Computed values

Pd(NO3)2(001) surface [#14], terminated by O over O, from the bulk band edges
functional: HSE06
CBM depth below vacuum: 4.62 eV

gamma-SeO2(010) surface [#26], terminated by O over SeO (out of SeO3), 2 O (out of SeO3), Se, O, Se, 2 O and SeO, from the bulk band edges
functional: HSE06
CBM depth below vacuum: 4.32 eV

Be2Sn2As3P [C2], (11-1) surface, ending in P over BeSn, from the bulk band edges
functional: r²SCAN
CBM depth below vacuum: 4.23 eV

Cd2Sn2SbP3(001) surface [#5], terminated by half a layer of Sb over Cd, from the bulk band edges
functional: HSE06
CBM depth below vacuum: 3.96 eV

Pu(IO3)4(110) surface [#86], terminated by O over I2O2, from the bulk band edges
functional: HSE06
CBM depth below vacuum: 5.71 eV

AlSiSe3(0001) surface [#162], terminated by 3 Se over Si, from the bulk band edges
functional: HSE06
CBM depth below vacuum: 3.79 eV

SrBiS2F(112) surface [#129], terminated by SrS over Bi, from the bulk band edges
functional: r2SCAN+rVV10
CBM depth below vacuum: 3.78 eV

KSbS2 [C2/c], (110) surface, ending in K over S, from the bulk band edges
functional: HSE06
CBM depth below vacuum: 1.90 eV

Sn2OF2(110) surface [#12], terminated by F over Sn, from the bulk band edges
functional: HSE06
CBM depth below vacuum: 2.52 eV

Li8PbO6(2-1-16) surface [#148], terminated by O over Li3O2, from the bulk band edges
functional: HSE06
CBM depth below vacuum: 2.01 eV

La2Zn2O5(100) surface [#62], terminated by 2 O over O, from the bulk band edges
functional: r²SCAN
CBM depth below vacuum: 2.15 eV

orthorhombic Sr2Ge(100) surface [#62], terminated by Sr over Sr and 2 Ge, from the bulk band edges
functional: HSE06
CBM depth below vacuum: 1.54 eV

LaPO4 [P6222], (21-30) surface, ending in O (out of LaPO6) over O, LaP (out of La2P2O2), O, 3 O (out of LaPO6), O, O, La2P2O (out of La2P2O2) and O, from the bulk band edges
functional: r²SCAN
CBM depth below vacuum: 2.00 eV

In2SiS3(01-1) surface [#2], terminated by In over InS, from the bulk band edges
functional: r2SCAN+rVV10
CBM depth below vacuum: 3.34 eV

LaNb3O9(10-1) surface [#11], terminated by La over 2 O, from the bulk band edges
functional: r²SCAN
CBM depth below vacuum: 3.03 eV

CoSi3P3(100) surface [#4], terminated by P over 2 Si, from the bulk band edges
functional: r²SCAN
CBM depth below vacuum: 4.19 eV